At the r²SCAN level, an O atom (bonded to 1 In and 2 Ga; 2.71 Å from the defect) at an O vacancy holding one H (charge -1; as H on metal; the missing O was bonded to 1 In and 2 Ga; nearest metals Ga at 1.6 Å, Ga at 1.6 Å, In at 2.3 Å, In at 3.4 Å and Ga at 3.6 Å) in amorphous In-Ga oxide (In:Ga = 1:1) (remark: such values missed their lab check; a learned potential made the glass; metals trap two of the electrons, and in HSE06 such forms are almost never as stable as charge +1) shows an electric quadrupole coupling constant C_Q of the O-17 nucleus of 3.97 MHz and a η (EFG) of 0.52.

According to LAK on r2SCAN geometries, an O atom (bonded to 2 In and 2 Ga; to 3 In and 1 Ga without the defect; 2.51 Å from the defect) at interstitial H (charge -1; as a hydroxyl; nearest metals Ga at 2.4 Å, Ga at 2.7 Å, In at 2.7 Å, Ga at 2.8 Å and In at 3.2 Å) in amorphous ternary oxide containing indium and gallium in a mole ratio of 1 to 5 (remark: such values missed their lab check; a learned potential made the glass; it may ionize in a larger cell; metals trap two of the electrons, and in HSE06 such forms are almost never as stable as charge +1; the sign means little, as η is near 1) has an electric quadrupole coupling constant C_Q of the O-17 nucleus of -1.35 MHz.

At the LAK on r2SCAN geometries level, an O atom (bonded to 2 In and 2 Zn at 1.97 to 2.25 Å) in amorphous ternary oxide containing indium and zinc in a mole ratio of 1 to 2 (defect-free, quenched sample 5) (remark: such values missed their lab check; a learned potential made the glass) shows an electric quadrupole coupling constant C_Q of the O-17 nucleus of 1.58 MHz.

At the LAK on r2SCAN geometries level, an O atom (bonded to 2 Ga and 1 Zn; 2.86 Å from the defect) at an O vacancy (charge +2; the missing O was bonded to 2 Ga and 2 Zn; nearest metals Ga at 2.0 Å, Zn at 2.4 Å, Ga at 2.8 Å, Zn at 2.9 Å and Zn at 3.3 Å) in amorphous multicomponent oxide with In, Ga and Zn cations in a mole ratio of 1:4:1 (remark: such values missed their lab check; a learned potential made the glass) shows an electric quadrupole coupling constant C_Q of the O-17 nucleus of 5.66 MHz.